## LAO (LaAlO3) in Imma, #74, under biaxial strain of -2% in the (001) plane
PBE+D3 results
electron band mass: 0.66 m_e

## InAlO3 in P63/mmc, #194, under biaxial strain of -0.75% in the (0001) plane
DFT-PBEsol results
electron band mass: 0.27 m_e